{"formula": "HfGe", "sg": "Fm-3m", "case": "As substituting for Ge, 1 in 16", "xc": "r²SCAN+SOC", "remark": "doubtful: it includes the strain energy of another functional's geometry", "ΔE_sub [eV]": -0.98}
{"formula": "rhombohedral Sc7BCl12", "sg": "R-3", "case": "Ti_Sc defect (next to 6 Cl), 1 in every 14 substituted", "xc": "HSE06", "remark": "doubtful: it includes the strain energy of another functional's geometry", "ΔE_sub [eV]": -0.25}
{"formula": "Ga6PAs5", "sg": "Pm", "case": "Si substituting for Ga (site 3 of 6), 1 in 12", "xc": "PET-OMAD-S (machine-learned potential)", "ΔE_sub [eV]": 0.82}
{"formula": "MgPd2Ag", "sg": "P4/mmm", "case": "Li substituting for Pd, 1 in 16", "xc": "r²SCAN", "ΔE_sub [eV]": 0.03}
{"formula": "CsCaHF2", "sg": "P4/mmm", "case": "Ba substituting for Cs, 1 in 8", "xc": "HSE06", "remark": "doubtful: it includes the strain energy of another functional's geometry", "ΔE_sub [eV]": 1.54}
{"formula": "hexagonal Nb2CN", "sg": "P-6m2", "case": "Cl_C defect, 1 in every 8 substituted", "xc": "TM", "remark": "doubtful: it includes the strain energy of another functional's geometry", "ΔE_sub [eV]": 2.81}
{"formula": "Li2GeZrSe4", "sg": "P2/m", "case": "Sb substituting for Se (next to 1 Ge, 3 Li and 2 Zr), 1 in 16", "xc": "r²SCAN", "ΔE_sub [eV]": 2.46}
{"formula": "orthorhombic Ag2CdSnS2Se2", "sg": "Fmm2", "case": "As_S defect, 1 in every 8 substituted", "xc": "SevenNet-0 (machine-learned potential)", "ΔE_sub [eV]": 0.93}
{"formula": "tetragonal ordered Ba0.5Sr0.25Ca0.25", "sg": "P4mm", "case": "Mg_Ba defect (next to 8 Ba, 4 Ca and 2 Sr), 1 in every 16 substituted", "xc": "r²SCAN+SOC", "remark": "doubtful: it includes the strain energy of another functional's geometry", "ΔE_sub [eV]": 0.39}
{"formula": "tetragonal ordered Ga0.75Al0.25P0.5As0.5", "sg": "P-4m2", "case": "Zn_Al defect, 1 in every 4 substituted", "xc": "optB86b-vdW", "remark": "doubtful: it includes the strain energy of another functional's geometry", "ΔE_sub [eV]": 1.25}
{"formula": "rhombohedral Ti2Te3", "sg": "R-3", "case": "I_Te defect, 1 in every 18 substituted", "xc": "HSE06", "ΔE_sub [eV]": 0.45}
{"formula": "spinel zinc gallate", "sg": "Fd-3m", "case": "Se_Zn defect, 1 in every 4 substituted", "xc": "PBEsol+D3(BJ)", "remark": "doubtful: it includes the strain energy of another functional's geometry", "ΔE_sub [eV]": 4.74}
{"formula": "monoclinic In2Te3 (indium(III) telluride)", "sg": "Cm", "case": "As_Te defect (3-fold site), 1 in every 21 substituted", "xc": "LDA", "remark": "doubtful: it includes the strain energy of another functional's geometry", "ΔE_sub [eV]": 0.51}
{"formula": "Ca6Sn2NF", "sg": "I4/mmm", "case": "As substituting for Sn, 1 in 6", "xc": "r²SCAN", "ΔE_sub [eV]": 0.04}
{"formula": "triclinic Fe3Al2Si3", "sg": "P-1", "case": "Sn_Si defect (6-fold site), 1 in every 12 substituted", "xc": "HSE06", "ΔE_sub [eV]": 1.79}
{"formula": "hexagonal LaAl3Ge2", "sg": "P63/mmc", "case": "Cd_Al defect (7-fold site), 1 in every 18 substituted", "xc": "PBEsol", "ΔE_sub [eV]": 0.38}
{"formula": "Sc3P", "sg": "Pnma", "case": "Hf substituting for Sc (3-fold site), 1 in 24", "xc": "HSE06", "ΔE_sub [eV]": 0.28}
{"formula": "hexagonal TiNiSi", "sg": "P-62m", "case": "Ga_Si defect (next to 3 Ni and 6 Ti), 1 in every 9 substituted", "xc": "LDA", "remark": "doubtful: it includes the strain energy of another functional's geometry", "ΔE_sub [eV]": 1.14}
{"formula": "orthorhombic MgB4 (magnesium tetraboride)", "sg": "Pnma", "case": "Sr_Mg defect, 1 in every 8 substituted", "xc": "HSE06", "remark": "doubtful: it includes the strain energy of another functional's geometry", "ΔE_sub [eV]": 0.54}
{"formula": "rhombohedral TiNiAl5", "sg": "R3m", "case": "Ta_Ti defect, 1 in every 4 substituted", "xc": "r²SCAN+SOC", "ΔE_sub [eV]": 0.18}
{"formula": "hexagonal BaHf3N4", "sg": "P63/mmc", "case": "P_N defect (3-fold site), 1 in every 24 substituted", "xc": "r²SCAN", "remark": "doubtful", "ΔE_sub [eV]": 2.19}
{"formula": "tetragonal Ca4AsBiO", "sg": "I4mm", "case": "H_O defect, 1 in every 5 substituted", "xc": "optPBE-vdW", "remark": "doubtful: it includes the strain energy of another functional's geometry", "ΔE_sub [eV]": 6.04}
{"formula": "triclinic ordered Bi2S0.5Te2.5", "sg": "P1", "case": "Ge_Bi defect (site 4 of 4), 1 in every 12 substituted", "xc": "HSE06+D3(BJ)", "remark": "doubtful: it includes the strain energy of another functional's geometry", "ΔE_sub [eV]": 0.78}
{"formula": "monoclinic indium niobate", "case": "Al_In defect, 1 in every 4 substituted", "xc": "HSE06", "remark": "doubtful: it includes the strain energy of another functional's geometry", "ΔE_sub [eV]": -2.88}
{"formula": "paratellurite (tellurium dioxide)", "case": "Hf_Te defect, 1 in every 8 substituted", "xc": "vdW-DF3-opt2", "remark": "doubtful: it includes the strain energy of another functional's geometry", "ΔE_sub [eV]": -7.34}
{"formula": "Ag2ZnGeTe4", "sg": "I-42m", "case": "Br substituting for Te, 1 in 16", "xc": "LDA", "remark": "doubtful: it includes the strain energy of another functional's geometry", "ΔE_sub [eV]": -0.80}
{"formula": "orthorhombic La4Pt3Ni", "sg": "Pmm2", "case": "Au_Ni defect, 1 in every 4 substituted", "xc": "WC", "remark": "doubtful: it includes the strain energy of another functional's geometry", "ΔE_sub [eV]": -1.19}
{"formula": "α-cristobalite GeO2", "sg": "P41212", "case": "Fe substituting for Ge, 1 in 8", "xc": "HSE06", "remark": "doubtful: it includes the strain energy of another functional's geometry", "ΔE_sub [eV]": 2.73}
{"formula": "MnAl", "sg": "Pm-3m", "case": "As substituting for Al, 1 in 16", "xc": "r²SCAN", "ΔE_sub [eV]": 1.29}
{"formula": "K2CdO2", "sg": "Pbcn", "case": "Ca substituting for K, 1 in 16", "xc": "r²SCAN+SOC", "ΔE_sub [eV]": -1.44}
{"formula": "rhombohedral Zr2W2C3", "sg": "R-3m", "case": "Fe_W defect, 1 in every 8 substituted", "xc": "PET-OMat-S (machine-learned potential)", "ΔE_sub [eV]": 0.60}
{"formula": "trigonal Pt2In3", "sg": "P-3m1", "case": "Ta_In defect (6-fold site), 1 in every 18 substituted", "xc": "PET-MAD-S 1.6 (machine-learned potential)", "ΔE_sub [eV]": 0.76}